Within HSE06, the (B_{C} + Ge_{Si}) complex in 4H-SiC (space group P63mc, #186) (4H polytype, charge 0, spin 1/2, on the hexagonal site of Si and the quasi-cubic site of C, about C1 symmetry, nucleus: Si with 4 C at 1.88 to 1.89 Å, 4.81 Å from the atom with the most spin) (remark: rough, as it's sensitive to the k-mesh; the isotropic part lacks core polarization) is found to have an A_iso(²⁹Si) of 10.9 MHz and an anisotropic HF interaction constant b for ²⁹Si (defined by A∥ = a + 2b) of -2.81 MHz.